Computed values

Crystal, Space group, Case, Method, Remark, Defect formation energy [eV]
Sr4Zn3Ga, #25, "neutral vacancy on the gallium sublattice (V_Ga), supercell size: 32 atoms, reference: pure elements", r²SCAN+SOC, doubtful: it includes the strain energy of another functional's geometry, 1.4
LaSc2O4, Fd-3m, "neutral O interstitial, 56-atom cell, from the pure elements", DFT-LDA, doubtful: it includes the strain energy of another functional's geometry, -6.2
CdHg4Se3Te2, Cm, "neutral Te-on-Se antisite (site 2 of 3), 30-atom cell, from the pure elements", PET-OMAD-S (machine-learned potential), -, 0.2
TiCoAl4, #38, "neutral vacancy on the aluminum sublattice (V_Al) (site 2 of 4), supercell size: 36 atoms, reference: pure elements", HSE, doubtful: it includes the strain energy of another functional's geometry, 1.8